{"compound": "adsorbate-free W(110) against non-crystalline Si3N4 with 4.3 NH2 and 4.3 NH per square nanometre", "system": "initial uptake of tetrakis(tert-butoxo)hafnium after the inhibitor butanal (100 Pa; a full layer wherever it stays), P_prec = 10 Pa", "method": "transition-state theory on r²SCAN+rVV10 (no better than guessing on published processes)", "remark": "this method missed its lab check on sticking probabilities; first steps on ideal surfaces, not a film's selectivity; one patch of a glass that a learned potential made; the slab has a lower form; this approach missed its lab check on selectivity; uptake on W(110) may be too high", "log10 of the uptake rate ratio of W(110) to Si3N4 at 150 °C": -30.2, "log10 of the uptake rate ratio of W(110) to Si3N4 at 250 °C": -25.3, "log10 of the uptake rate ratio of W(110) to Si3N4 at 350 °C": -21.3}